First-principles data

[rev-vdW-DF2] Si2H6* dissociation to SiH3SiH2* + H* over I-precovered (5.9 nm⁻²), Si-terminated C54-TiSi2(111), 1.36 nm² cell (remark: this method missed its lab check on clean surfaces' barriers; the layer has a lower arrangement that the search missed; the surface itself rearranges; the layer rearranges into a higher form than its reference, and a lower one may exist; any barrier to entering the layer is left out): energy of the transition state relative to the gas-phase reactant = 0.24 eV
[optB88-vdW//rev-vdW-DF2] the reaction Ni(iPr-amd)2* → Ni(CH3CH(CH3)NC(CH3)NC(CH3)CH3)(iPr-amd)* + H* on Al/Ni-terminated NiAl(110) precovered with 12.2 Al per nm², 1.64 nm² cell, iPr-amd: N,N'-diisopropylacetamidinate (remark: the same calculation in rev-vdW-DF2 missed its lab check on clean surfaces' barriers; the surface itself rearranges; the clean surface was searched harder than the layer; it binds differently on the clean surface): energy of the transition state less that on the clean surface, both relative to the gas = -1.84 eV
[r2SCAN+rVV10//rev-vdW-DF2] CH2NCHCH* on Al-terminated Ni2Al3(10-11) (remark: the same calculation in rev-vdW-DF2 missed its lab check): formation energy (against CH4(g), NH3(g) and H2(g)) = 2.95 eV
[DFT (r2SCAN)] amorphous multicomponent oxide with In, Ga and Zn cations in a mole ratio of 2:3:1, Zn atom (bonded to 3 O at 1.85 to 1.96 Å), defect-free, quenched sample 3 (remark: such values missed their lab check; a learned potential made the glass): quadrupole coupling C_Q of ⁶⁷Zn = 48.1 MHz, field-gradient asymmetry η = 0.63
[HSE06 on r2SCAN geometries] amorphous multicomponent oxide with In, Ga and Zn cations in a mole ratio of 2:1:3, Zn atom (bonded to 4 O; 3.33 Å from the defect) at interstitial H (charge +1; as a hydroxyl; nearest metals In at 2.6 Å, Ga at 2.6 Å, In at 2.7 Å, In at 3.1 Å and In at 3.2 Å) (remark: such values missed their lab check; a learned potential made the glass; includes a lasting rearrangement of the glass; the sign means little, as η is near 1): quadrupole coupling C_Q of ⁶⁷Zn = -25.2 MHz
[harmonic transition-state theory on rev-vdW-DF2] surface reaction H2O* → OH* + H* over Ru(10-15) at a Me-amd coverage of 2.4 per nm², 1.69 nm² cell, Me-amd: N,N'-dimethylacetamidinate (remark: this method missed its lab check on clean surfaces' barriers; any barrier to entering the layer is left out): log10 of the reaction probability per collision from the gas (300 °C, if the layer doesn't block it) = -1.9
[RPBE ΔSCF on r2SCAN+rVV10 geometries] uncovered (0001) face of cobalt, Cl atom (in Cl3Ti; bonded to Ti, and to Co of the surface; one of 3 alike) of the adsorbed product of the step TiCl4 → TiCl3* + Cl*, coverage 1.19 per nm² (remark: its lab check passed, but had no case like this; the product may have lower forms): core-level Cl 2p3/2 binding energy (from the Fermi level, calibrated to one measured line) = 198.73 eV
[PBEsol on rescaled r2SCAN geometries] Ni3Si (Pm-3m), S trapped at a vacancy of Si, S next to 12 Ni, including the vacancy's formation, S taken from S2 gas, removed Si referred to the pure element (remark: not checked against measurements): solution energy (without zero-point energy) = 1.57 eV, solution energy (with zero-point energy from r2SCAN) = 1.57 eV